First-principles data

When a sheet of SnSe2 is calculated with revPBE, the ionization potential is 6.0 eV. When Co3Ni3Cd2N2 in Pmmm is calculated with r2SCAN (remark: doubtful: it includes the strain energy of another functional's geometry), the formation energy is 0.0 eV per atom.